KBaAgGeTe4 (space group I222)
functional: r2SCAN+rVV10
calculated minimum direct band gap: 0.22 eV